Cr2O(SO4)2 in C2/c / r²SCAN+U / ΔEf: -1.70 eV per atom
ScZr8Co9Ni3Sn9 in P31m / PBEsol / ΔEf: -0.57 eV per atom
Fe2MoO6 in R3m / r²SCAN / ΔEf: -1.76 eV per atom
Ge2SiS6 in Pna21 / r²SCAN+rVV10 / ΔEf: -0.49 eV per atom